Calculated properties

| crystal | space group | case | functional | remark | result | experiment |
|---|---|---|---|---|---|---|
| ordered AlP0.5As0.5(11-20) | #156 | 11.9 Å film | r2SCAN | doubtful: it includes the strain energy of another functional's geometry | surface energy 0.8 J/m² | - |
| AuS (gold monosulfide) | #186 | (10-10) face, 6.6 Å film | PBEsol | - | surface energy 0.2 J/m² | - |
| CdHgSSe(11-20) | #160 | 4.3 Å film | HSE06 | - | electron affinity 3.8 eV | - |
| CrB-type calcium monosilicide | #63 | - | PBEsol | - | density of states within about 0.4 eV of the Fermi level 0.424 states/eV per atom | - |
| In4TeSeS2 | #6 | two-dimensional structure, 1 layer | rev-vdW-DF2 | - | formation energy -0.4 eV per atom | - |
| WC-type TaC | P-6m2 | (11-20) surface, 9.1 Å film | PBE | - | work function 4.1 eV | TaC (Fm-3m): work function 3.8 eV |
| LaCoSi | #129 | - | PBEsol | - | lattice constant a 3.994 Å; lattice constant c 7.178 Å; density 6.552 g/cm³; mean distance to the nearest neighbour 2.540 Å; shortest distance between two atoms 2.304 Å | a = 4.069, c = 7.18 Å (PbFCl type) |
| Ga2ScAlO6 | #146 | - | PBEsol | - | volume 10 Å³ per atom | - |
| TaVN2(100) | #44 | 8.5 Å film | SevenNet-l3i5 (machine-learned potential) | - | surface energy 2.5 J/m² | - |
| HfO2 (hafnium(IV) oxide) | #29 | (010) face, 10.1 Å film | PBE | - | ionization potential 7.1 eV | - |
| ordered Sn0.25Ge0.75O2 | #3 | neutral V_Ge defect (site 1 of 3), 24-atom cell | AM05 | - | net spin moment of the cell 4 μB; largest spin moment on one atom 0.539 μB | - |
| rutile germanium(IV) oxide(101) | #136 | 4.8 Å film | r2SCAN | doubtful | surface energy 1.1 J/m² | - |
| W2B (tungsten hemiboride) | #140 | neutral O_i defect, under -2% of biaxial strain in the (001) plane, 24-atom cell | PBE | - | density of states within about 0.4 eV of the Fermi level 0.506 states/eV per atom | - |
| KNaTe | #62 | neutral K_i defect, 24-atom cell, from the pure elements | vdW-DF-cx | doubtful: it includes the strain energy of another functional's geometry | formation energy 1.9 eV | - |
| TaW2Si6 | Fmmm | (001) surface, 6.9 Å film | PBE | - | work function 4.5 eV | - |
| Ti2GeSi3 | C2221 | - | PBEsol | - | density of states within about 0.4 eV of the Fermi level 0.351 states/eV per atom | - |
| TiCu2Al(110) | #99 | 4.1 Å film | PBE | - | mean distance to the nearest neighbour 2.499 Å; distance between the film's outermost nuclei 2.688 Å; shortest distance between two atoms 2.482 Å | - |
| Sn14GeC | #216 | - | PBE | - | bulk modulus 40 GPa | - |
| rutile tin(IV) oxide(110) | - | 13.5 Å film | PBEsol | - | electron affinity 6.7 eV | SnO2 (P42/mnm): electron affinity 4.8 eV |
| GeS (germanium(II) sulfide) | - | Cl_S defect in a sheet, 1 in 16 | HSE03 | - | calculated widest gap near the Fermi level 1.077 eV; calculated gap between filled and empty levels 0.000 eV; largest spin moment on one atom 0.115 μB | - |
| TiGeSi | Fdd2 | (010) surface, 4.3 Å film | PBEsol | - | density of states within about 0.2 eV of the Fermi level 0.717 states/eV per atom | - |
| BaCu2Bi2O8 | #148 | - | r2SCAN | doubtful: it includes the strain energy of another functional's geometry | formation energy -1.0 eV per atom | - |
| ordered Ga0.2Al0.8P | #8 | neutral V_P defect (site 2 of 5), 30-atom cell, from the pure elements | PBEsol | - | formation energy 4.0 eV | - |
| B2NP(11-20) | #160 | 8.7 Å film | PET-OMAD-S (machine-learned potential) | - | surface energy 0.7 J/m² | - |
| B2 CaCd | Pm-3m | (110) surface, 16.0 Å film | PET-OMat-S (machine-learned potential) | - | surface energy 0.5 J/m² | - |
| ordered Ga0.5Al0.5P | #156 | In_Ga defect (site 2 of 3), 1 in 9 | PBEsol | - | lattice constant a 3.863 Å; lattice constant c 19.08 Å; mean distance from the doped site to its 4 nearest neighbours 2.510 Å; change in volume per atom 1.316 % | - |
| ZrTi2(10-10) | #191 | 16.1 Å film | PET-OMat-S (machine-learned potential) | - | surface energy 2.0 J/m² | - |
| ZrOS (zirconium oxide sulfide) | #156 | two-dimensional structure, 2 layers | rev-vdW-DF2 | - | cleavage energy 0.6 J/m² | - |
| RuPtGeSi(001) | #4 | 4.9 Å film | PBE | - | mean distance to the nearest neighbour 2.433 Å; distance between the film's outermost nuclei 3.398 Å; shortest distance between two atoms 2.366 Å | - |
| NbOBrI | #5 | - | HSE06 | - | calculated band gap 1.8 eV | - |
| WMo2Si6(001) | #71 | 9.6 Å film | MACE-MPA-0 (machine-learned potential) | - | surface energy 2.7 J/m² | - |
| ordered TiSi0.5Ge0.5 | #12 | - | LDA | without LO-TO splitting | highest zone-center phonon frequency 382 cm⁻¹ | - |